diffusion of the pair of substitutional Cl and a vacancy on Co sites along the coincidence interface of Si-terminated CoSi2(111) with β-Si3N4(0001), 4:1 supercell match, relative rotation 0°, with the strain (-1.2% and -1.2%) applied to Si$_{3}$N$_{4}$ by PBEsol (remark: the same calculation in r2SCAN missed its lab check; an idealized interface; depends on the coverage, as the cell is narrow) -> defect segregation energy with respect to bulk CoSi$_{2}$ (negative = bound) -1.27 eV
diffusion of the pair of substitutional Al and a vacancy on Si sites along the Σ5 (310)[001] symmetric tilt grain boundary in fluorite CoSi2 by PBEsol (remark: not checked against measurements) -> defect segregation energy with respect to bulk CoSi$_{2}$ (negative = bound) -1.89 eV